Simulation summary

r²SCAN gives Hf2ReRh (space group P4/mmm) a calculated density of 15.61 g/cm3, a nearest-neighbor distance averaged over all atoms of 2.807 Å, an a-axis lattice constant of 3.262 Å, a lattice parameter c of 6.461 Å and a mean Re-site bond distance (CN = 8) of 2.798 Å.